First-principles data

Within r2SCAN+rVV10, C16H12Cl2HgN4O2 (P-1) is found to have an elastic stiffness constant C11 of 18.1 GPa, an elastic stiffness constant C12 of 11.4 GPa, an elastic stiffness constant C13 of 8.4 GPa, an elastic stiffness constant C22 of 15.2 GPa, an elastic stiffness constant C23 of 13.7 GPa and an elastic stiffness constant C33 of 39.0 GPa.
Within r2SCAN meta-GGA, Fe5Ni6Zn (Immm) is found to have an elastic stiffness constant C44 of 110 GPa, an elastic stiffness constant C55 of 113 GPa and an elastic stiffness constant C66 of 115 GPa.
Within r2SCAN meta-GGA, BaB2Se4 (I4/m) is found to have an elastic stiffness constant C11 of 48.0 GPa, an elastic stiffness constant C12 of 21.5 GPa, an elastic stiffness constant C13 of 3.0 GPa, an elastic stiffness constant C33 of 94.9 GPa, an elastic stiffness constant C44 of 1.2 GPa and an elastic stiffness constant C66 of 18.0 GPa.
Within r2SCAN meta-GGA, Pr3Si2S8I (C2/c) is found to have an elastic stiffness constant C46 of -2.0 GPa.